bare ZrO2(001) (monoclinic, rearranged, 0.9 HF adsorbed per nm²), 1.07 nm² cell | r2SCAN+rVV10 (remark: from a provisional projection) | mean ICOHP per H–O bond, added H with 1 O neighbours: -9.32 eV | mean H-O bond order (ICOBI) for added H bonded to 1 O: 0.79
initially bare tetragonal SrTiO3(001), SrO-ended, after adsorbing 5.0 HCl per nm², 1.21 nm² cell | r2SCAN+rVV10 (remark: a rebuilt layer, which a real surface needn't reach; from a provisional projection) | mean ICOHP per H–O bond, added H with 1 O neighbours: -9.47 eV | mean H-O bond order (ICOBI) for added H bonded to 1 O: 0.76
fluorinated anatase TiO2(001), with 4.7 terminal F per nm², after adsorbing 0.8 HF per nm², 1.28 nm² cell | r2SCAN+rVV10 (remark: a rebuilt layer, which a real surface needn't reach; from a provisional projection) | mean ICOHP per H–O bond, added H with 1 O neighbours: -9.48 eV | mean H-O bond order (ICOBI) for added H bonded to 1 O: 0.77
initially bare Cu2O(111), after adsorbing 4.8 HCl per nm², 1.24 nm² cell | r2SCAN+rVV10 (remark: a rebuilt layer, which a real surface needn't reach; from a provisional projection) | mean ICOHP per H–O bond, added H with 1 O neighbours: -8.73 eV | mean H-O bond order (ICOBI) for added H bonded to 1 O: 0.70